Formula; Symmetry; Method; Formation energy from the elements [eV atom⁻¹]
AuTi2Mg; I4/mmm, No. 139; r2SCAN meta-GGA; -0.29
MnNb2N3; P6322; r2SCAN meta-GGA; -1.10
SnPdBa; P2_1/c, No. 14; r2SCAN meta-GGA; -0.83
TiFe3N4; I-42m, No. 121; DFT (PBEsol); -0.53
Ga4O5; Pc; r2SCAN meta-GGA; -1.91
InThMo2N5; P21/m; r2SCAN meta-GGA; -0.69
Sn2NbLa; Amm2, No. 38; r2SCAN meta-GGA; -0.54
Ge2Si3Se5; P-1; r2SCAN meta-GGA; -0.35
MoHf2O5; P-1, No. 2; r2SCAN meta-GGA; -3.00
Fe5AgSe2; P4mm; r2SCAN+rVV10; -0.07
RhSiSe3Cl; Cmc2_1, No. 36; r2SCAN+rVV10; -0.71
Ni3Ce5Sr; P4/mmm, No. 123; r2SCAN meta-GGA; -0.02